We ran r²SCAN+rVV10 on a MoS₂/WS₂/WS₂ van der Waals heterostructure (bottom/middle/top) in the AbA/BaB/AbA configuration (atomic planes listed from the bottom, A/B/C for anions, layers strained to share one in-plane unit cell) (remark: not checked against measurements) and found that its 2D electron density gained by layer 2 from layer 1 beneath it is -1.00 ×10¹² cm⁻² and its 2D electron density gained by layer 3 from layer 2 beneath it is 0.06 ×10¹² cm⁻².